Simulation summary

bare GaAs(110) surface, neutral Te atom on As's site, 1.35 nm² cell by r2SCAN+rVV10 => Bader charge of Te in the top atomic layer -0.52 e, net Bader charge on the Te atom in the second atomic layer -0.54 e, Bader charge of Te in the third atomic layer -0.57 e, Bader charge of the Te atom in the fourth atomic layer -0.56 e, Bader atomic charge of Te in layer 6 -0.56 e